DFT results

Task: estimate the rev-vdW-DF2 result for the band of the umbrella of CH3 bonded to N (3 modes per cell) at the reacting site after the step O-H* + Hf(NEtMe)4 → O-Hf(NEtMe)3* + HNEtMe on α-cristobalite SiO2(101) slab bearing 4.9 single silanols (≡Si-OH) per square nanometer of surface (1.6 nm² supercell) (remark: not checked against measurements; the product may have lower forms).
Answer: infrared intensity (per cell, field normal to the surface) 1.7 km/mol

Task: estimate the r²SCAN + SOC result for intermetallic TaPt3 (space group Pmmn, no. 59) (at the r2SCAN equilibrium geometry, lattice constants ordered a < c < b).
Answer: mean Fermi velocity 4.15 ×10⁵ m/s

Q: What does hybrid DFT (HSE06) give for Al on Ti's site in rutile TiO2 (space group P42/mnm) (charge 0, spin 1/2, about C1 symmetry, nucleus: O with 1 Al at 1.95 Å and 2 Ti at 2.16 to 2.17 Å, with the most spin)?
A: The principal ¹⁷O hyperfine value (smallest in size) is 77.5 MHz, the principal ¹⁷O hyperfine value (middle in size) is 78.7 MHz, the principal ¹⁷O hyperfine value (largest in size) is -314 MHz and the core-polarization part of the isotropic ¹⁷O hyperfine coupling is 112 MHz.

Q: What does PBEsol (partly with r²SCAN force constants) + T-matrix and Boltzmann transport give for a Ta dopant on a B site in BN (space group F-43m, no. 216) (defect conc. 1E20/cm³, zero charge, 2 unpaired e⁻) (remark: the same calculation in r2SCAN missed its lab check; leaves out scattering by the defect's spin or reorientation; rough, as a distortion around the defect is nearly unstable; the force constants are rough)?
A: The lattice thermal conductivity at 300 K (with only the defect's mass change) is 324 W/(m K) and the lattice thermal conductivity at 300 K (with only the defect's force-constant change) is 281 W/(m K).

Q: What does DFT (r2SCAN) give for a Na dopant on a Zr site in hafnium zirconium oxide (HfZrO4) (space group P21, no. 4) (ordered phase of the alloy)?
A: The distance from the Na atom to its nearest neighbour, O (charge 0) is 2.07 Å, the displacement of the Na atom from the lattice site (charge 0) is 0.28 Å, the distance from the Na atom to its nearest neighbour, O (charge -2) is 2.18 Å and the displacement of the Na atom from the lattice site (charge -2) is 0.07 Å.

Q: What does ωB97X-D3(BJ) give for gaseous InCl2(NC4H8)⁻ (doublet, anion of: dichloro(pyrrolidino)indium)?
A: The zero-point energy is 3.271 eV.

Task: estimate the DFT (r2SCAN) result for the 12 non-hydroxyl O atoms (those within 4 Å of the defect) at interstitial H (charge -1; as a hydroxyl; nearest metals In at 2.3 Å, Zn at 2.4 Å, In at 2.6 Å, In at 2.7 Å and In at 3.4 Å) in amorphous In-Ga-Zn oxide (In:Ga:Zn = 4:1:1) (remark: not checked against measurements; a learned potential made the glass; it may ionize in a larger cell; metals trap two of the electrons, and in HSE06 such forms are almost never as stable as charge +1; includes a lasting rearrangement of the glass; without the cell's charged background, about 0.2 eV higher per unit of positive charge).
Answer: mean initial-state O 1s binding-energy shift (relative to the same atoms without the defect) -0.13 eV

Q: What does r²SCAN + Landauer transport give for the Σ67 (337)[1-10] symmetric tilt grain boundary in fluorite NiSi2 (remark: this method missed its lab check on pure metals' clean boundaries; a lower structure may exist; may depend on the cell's size)?
A: The specific resistance is 2.60 fΩ m², the mean electron reflection probability is 58.9 % and the Landauer conductance per area is 0.2266 ×10¹⁵ S/m².

Task: estimate the ωB97M-V//ωB97X-D3(BJ) result for gaseous WO(OMe) (name: methoxooxotungsten) (remark: a ground state's spin is unsure).
Answer: change in the cation's energy on relaxing from the neutral's geometry -0.77 eV and change in the anion's energy on relaxing from the neutral's geometry -0.06 eV

Task: estimate the r²SCAN+rVV10 on rescaled r²SCAN geometries result for Cl at an interstitial site in intermetallic NiAl (space group Pm-3m, no. 221) (1 bar Cl2 atmosphere, in the absence of compound formation) (remark: not checked against measurements; the small cell strains the interstitial, raising its energy).
Answer: log10 of the solubility in Cl atoms per host atom (100 °C) -80.7, log10 of the solubility in Cl atoms per host atom (400 °C) -46.6 and log10 of the solubility in Cl atoms per host atom (800 °C) -30.7

Task: estimate the r²SCAN+rVV10 result for trisilylamine adsorbed on Si0.5Ge0.5(100)-(2×1), with one H on each dimer atom (undissociated, 0.82 molecules/nm²) (remark: not checked against measurements; one random arrangement of the alloy).
Answer: adsorption energy (negative if bound) -0.44 eV

Q: What does rev-vdW-DF2 give for CH3C(CH)NH2 adsorbed on the Si-terminated CoSi2(111) surface (remark: this method missed its lab check)?
A: The formation energy (against CH4(g), NH3(g) and H2(g)) is 2.34 eV.